Simulation summary

Task: estimate the HSE result for Cu on Zn's site next to a vacancy of Zn in wurtzite ZnO (P63mc) (charge 0, spin 3/2, about C1 symmetry, nucleus: Zn with 4 O at 1.94 to 2.00 Å, 5.63 Å from the atom with the most spin) (remark: sensitive to the k-mesh; the isotropic part lacks core polarization).
Answer: zinc-67 hyperfine interaction along the principal axis of weakest coupling -5.21 MHz, ⁶⁷Zn principal hyperfine coupling constant (intermediate in magnitude) -5.66 MHz and largest-magnitude principal value of the ⁶⁷Zn hyperfine tensor -7.10 MHz